formula  symmetry  method  remark  result
trigonal Hg3Se2Te  P31m  Stillinger-Weber (force field)  without LO-TO splitting  top zone-centre optical mode 211 1/cm
rhombohedral GeMoF6  R-3  GGA-PBEsol  -  mean atomic volume 15.9 Å3/atom
orthorhombic Sr2PtPdPb4  Amm2  PET-MAD-S 1.6 (machine-learned potential)  without LO-TO splitting  top zone-centre optical mode 130 1/cm
Mg2Pb5S5Se2  Cm  TPSS  doubtful: it includes the strain energy of another functional's geometry  formation energy from the elements -0.79 eV per atom